gaseous RuCl4 was studied in ωB97M-V//ωB97X-D3(BJ) (remark: a ground state's spin is unsure), where its energy of the quintet relative to the singlet equals 25.2 kJ/mol and its relative energy of the triplet state (singlet taken as zero) equals 33.0 kJ/mol.

gaseous [NiI2]2 was studied in PBE0-D3(BJ) (remark: a ground state's spin is unsure), where its energy of the quintet relative to the singlet equals 6.2 kJ/mol.